Task: estimate the DFT-r2SCAN result for Ti2HfB2C2 [R-3m, #166].
Answer: ρ 7.48 g/cm³, signed distance to the hull of all other phases (positive above) 58 meV/atom, cohesive energy of the solid 7.20 eV atom⁻¹ and electronic density of states at the Fermi level N(E_F) 0.14 per eV per atom

Task: estimate the optB86b-vdW result for KTl3Te2SeS [P21].
Answer: ρ 6.95 g/cm³ and signed distance to the hull of all other phases (positive above) 72 meV/atom